C10H12N2O3S [P-1] by r²SCAN+rVV10 => electron mass (at 5° from a) 3.8 m_e, electron mass (at 7° from the normal to the ab plane) 23 m_e
K3Pm2YSe6 [C2/m] by r²SCAN+rVV10 => electron mass (along a) 0.47 m_e, electron mass (along b) 0.47 m_e, electron mass (normal to the ab plane) 0.73 m_e